According to rev-vdW-DF2, AlPdTa in I4mm has a ΔEf of -0.51 eV atom⁻¹.